Computed values

## cubic yttrium oxide [#206], F substitutional on O neighboring a Si substitutional on Y (F_O–Si_Y), defect charge -2, Y site with CN = 6, host d(Y–O) = 2.25–2.33 Å
DFT-r2SCAN results
Y Bader charge (mean of 3 atoms, 2.7 Å from defect centre): 2.19 e
net atomic charge from Bader analysis for one O atom 2.7 Å from the center of the defect: -1.58 e
net atomic charge from Bader analysis for one O atom 2.9 Å from the center of the defect: -1.59 e
O Bader charge (mean of 2 atoms, 3.0 Å from defect centre): -1.44 e
net atomic charge from Bader analysis for one O atom 3.3 Å from the center of the defect: -1.47 e
net atomic charge from Bader analysis for one O atom 3.4 Å from the center of the defect: -1.47 e